We ran r2SCAN meta-GGA on α-SmB₃O₆ and found that its static dielectric constant κ is 8.5.

When Hf₂N₂Se (P6₃/mmc) is calculated with r2SCAN meta-GGA, the static dielectric constant κ is 21.1.

When Ga₂SrP₂ (R-3m) is calculated with r2SCAN meta-GGA, the static dielectric constant κ is 16.0.

We ran r2SCAN meta-GGA on ZnCu₂SiTe₂S₂ (C2) and found that its static dielectric constant κ is 11.1.

We ran r2SCAN meta-GGA on Ba₇TiB₆O₁₈ (R-3) and found that its static dielectric constant κ is 13.8.

We ran r2SCAN meta-GGA on ScY₇O₁₂ (C2/c) and found that its static dielectric constant κ is 13.5.

We ran r2SCAN meta-GGA on V₂SnSrO₈ (C2/c) and found that its static dielectric constant κ is 8.7.

We ran r2SCAN+U and HSE06 on MoCr₃La₂Sr₂O₁₂ (C2/m) and found that its static dielectric constant κ is 23.0.

We ran r2SCAN and r2SCAN+rVV10 on MgAg₂GeTe₄ (I-42m) and found that its static dielectric constant κ is 12.2.

We ran r2SCAN meta-GGA on ν-DyBO3 (P-1) and found that its static dielectric constant κ is 11.6.

We ran r2SCAN+U and HSE06 on BaDyFe4O7 (P1) and found that its static dielectric constant κ is 18.9.

When Ba6TeSe5 (C2/m) is calculated with r2SCAN and r2SCAN+rVV10, the static dielectric constant κ is 12.1.